Within mBJ, Ag2CdSiSeTe3 (Cm) is found to have an average electron effective mass of 0.16 mₑ.